Calculated properties

BaRhRuO6 (P312, no. 149) | r²SCAN | square root of the per-axis mean-square displacement (MSD) of Ba at 0 K: 0.040 Å | square root of the per-axis mean-square displacement (MSD) of Rh at 0 K: 0.033 Å | square root of the per-axis mean-square displacement (MSD) of Ru at 0 K: 0.033 Å | square root of the per-axis mean-square displacement (MSD) of O at 0 K: 0.059 Å
double perovskite Ba2ZnOsO6 | r²SCAN | computed band gap with SOC: 0.00 eV